1. In5P2AsSb2 (100) surface (space group No. 44), film 8.7 angstroms in thickness: DFT (r2SCAN) average distance from each atom to its closest neighbor 2.607 Å, distance between the top and bottom atomic planes of the slab 7.573 Å, minimum distance between any two atoms 2.524 Å
2. BaPdSn (001) surface (space group No. 198), film 7.1 angstroms in thickness: DFT-PBEsol average distance from each atom to its closest neighbor 2.706 Å, distance between the top and bottom atomic planes of the slab 5.495 Å, minimum distance between any two atoms 2.576 Å